Calculated properties

r2SCAN gives rock salt GaN with Zn on 8.33% of the cation sites and Ta on 4.17% of the cation sites (stress-free, one quasi-random Ga42Zn4Ta2N48 cell) (remark: the same calculation in r2SCAN+rVV10 missed its lab check) an energy relative to the wurtzite phase of 843.5 meV per formula unit.
LDA gives zinc blende AlN with Mg on 12.5% of the cation sites and Si on 12.5% of the cation sites (stress-free, one quasi-random Al36Mg6Si6N48 cell) (remark: not checked against measurements) an energy relative to the wurtzite phase of 6.4 meV per formula unit.
r2SCAN gives rocksalt-structured AlN with 8.33% of its cation sites taken by Zn and 8.33% by Hf (zero stress, one Al40Zn4Hf4N48 special quasirandom structure (SQS)) (remark: the same calculation in r2SCAN+rVV10 missed its lab check) an energy relative to the wurtzite phase of 329.4 meV per formula unit.
PBEsol gives zincblende Ga0.75Sc0.25N with 16.7% Al cation substitution (zero stress, one Ga28Sc12Al8N48 special quasirandom structure (SQS)) (remark: not checked against measurements) an energy relative to the wurtzite phase of 49.9 meV per formula unit.
PBEsol predicts that Mg-Ti codoped zincblende AlN with 25% and 25% of the cations replaced, respectively (zero stress, one Al24Mg12Ti12N48 special quasirandom structure (SQS)) (remark: not checked against measurements) has an energy relative to the wurtzite phase of 79.4 meV per formula unit.
LDA predicts that rock-salt Al0.83Sc0.17N doped with 2.08 at.% Y (cation basis) (zero stress, one Al39Sc8YN48 special quasirandom structure (SQS)) (remark: the same calculation in r2SCAN+rVV10 missed its lab check) has an energy relative to the wurtzite phase of 117.5 meV per formula unit.
HSE06 on r2SCAN+rVV10 geometries gives rock-salt GaN doped with 8.33 at.% Er (cation basis) (zero stress, one Ga44Er4N48 special quasirandom structure (SQS)) (remark: the same calculation in r2SCAN+rVV10 missed its lab check) an energy relative to the wurtzite phase of 817.1 meV per formula unit.
LDA predicts that rocksalt-structured GaN with 12.5% of its cation sites taken by Zn and 12.5% by Ti (zero stress, one Ga36Zn6Ti6N48 special quasirandom structure (SQS)) (remark: the same calculation in r2SCAN+rVV10 missed its lab check) has an energy relative to the wurtzite phase of 617.3 meV per formula unit.
PBEsol predicts that rock-salt AlN doped with 25 at.% Sc (cation basis) (zero stress, one Al36Sc12N48 special quasirandom structure (SQS)) (remark: the same calculation in r2SCAN+rVV10 missed its lab check) has an energy relative to the wurtzite phase of 74.5 meV per formula unit.
LDA predicts that rocksalt-structured GaN with 8.33% of its cation sites taken by Zn and 8.33% by Hf (zero stress, one Ga40Zn4Hf4N48 special quasirandom structure (SQS)) (remark: the same calculation in r2SCAN+rVV10 missed its lab check) has an energy relative to the wurtzite phase of 677.8 meV per formula unit.
r2SCAN predicts that rock salt AlN with B on 16.7% of the cation sites (stress-free, one quasi-random Al40B8N48 cell) (remark: the same calculation in r2SCAN+rVV10 missed its lab check) has an energy relative to the wurtzite phase of 438.0 meV per formula unit.
r2SCAN gives rock-salt AlN doped with 33.3 at.% Ga (cation basis) (zero stress, one Al32Ga16N48 special quasirandom structure (SQS)) (remark: the same calculation in r2SCAN+rVV10 missed its lab check) an energy relative to the wurtzite phase of 586.0 meV per formula unit.
HSE06 on r2SCAN+rVV10 geometries predicts that layered hexagonal (held flat) AlN with Mg on 16.7% of the cation sites and V on 8.33% of the cation sites (stress-free, one quasi-random Al36Mg8V4N48 cell) (remark: not checked against measurements) has an energy relative to the wurtzite phase of 148.8 meV per formula unit.
PBEsol predicts that rocksalt-structured AlN with 12.5% of its cation sites taken by Mg and 12.5% by Ti (zero stress, one Al36Mg6Ti6N48 special quasirandom structure (SQS)) (remark: the same calculation in r2SCAN+rVV10 missed its lab check) has an energy relative to the wurtzite phase of 57.3 meV per formula unit.
PBEsol gives Er-doped layered hexagonal AlN (50% of cation sites, layers held flat) (zero stress, one Al24Er24N48 special quasirandom structure (SQS)) (remark: not checked against measurements) an energy relative to the wurtzite phase of 108.4 meV per formula unit.
PBEsol gives zinc blende AlN with Be on 8.33% of the cation sites and O on 8.33% of the anion sites (stress-free, one quasi-random Al44Be4N44O4 cell) (remark: not checked against measurements) an energy relative to the wurtzite phase of 40.0 meV per formula unit.
r2SCAN gives rock salt AlN with Cr on 41.7% of the cation sites (stress-free, one quasi-random Al28Cr20N48 cell) (remark: the same calculation in r2SCAN+rVV10 missed its lab check; an electronic state is unsure; a structure has almost no gap, so the k-mesh may be too coarse; sensitive to the k-mesh or electronic state) an energy relative to the wurtzite phase of -150.3 meV per formula unit.
r2SCAN+rVV10 predicts that zinc blende GaN with Y on 16.7% of the cation sites (stress-free, one quasi-random Ga40Y8N48 cell) (remark: not checked against measurements) has an energy relative to the wurtzite phase of 48.0 meV per formula unit.
r2SCAN+rVV10 gives rock salt Al0.75Sc0.25N with O on 12.5% of the anion sites and compensating vacancies on 4.17% of the cation sites (stress-free, one quasi-random Al34Sc12N42O6 cell) (remark: this method missed its lab check) an energy relative to the wurtzite phase of 132.8 meV per formula unit.
r2SCAN gives rock-salt Ga0.75Sc0.25N doped with 8.33 at.% Al (cation basis) (zero stress, one Ga32Sc12Al4N48 special quasirandom structure (SQS)) (remark: the same calculation in r2SCAN+rVV10 missed its lab check) an energy relative to the wurtzite phase of 497.3 meV per formula unit.
LDA predicts that rocksalt-structured AlN with 4.17% of its cation sites taken by Ca and 4.17% by Zr (zero stress, one Al44Ca2Zr2N48 special quasirandom structure (SQS)) (remark: the same calculation in r2SCAN+rVV10 missed its lab check) has an energy relative to the wurtzite phase of 190.2 meV per formula unit.
r2SCAN+rVV10 gives rocksalt-structured GaN with 8.33% of its cation sites taken by Zn and 8.33% by Zr (zero stress, one Ga40Zn4Zr4N48 special quasirandom structure (SQS)) (remark: this method missed its lab check) an energy relative to the wurtzite phase of 690.2 meV per formula unit.
r2SCAN+rVV10 gives layered hexagonal (held flat) AlN with Ge on 18.8% of the cation sites and compensating vacancies on 6.25% of the cation sites (stress-free, one quasi-random Al36Ge9N48 cell) (remark: not checked against measurements) an energy relative to the wurtzite phase of 224.2 meV per formula unit.
r2SCAN+rVV10 predicts that Ca-Hf codoped zincblende AlN with 16.7% and 16.7% of the cations replaced, respectively (zero stress, one Al32Ca8Hf8N48 special quasirandom structure (SQS)) (remark: not checked against measurements) has an energy relative to the wurtzite phase of 74.1 meV per formula unit.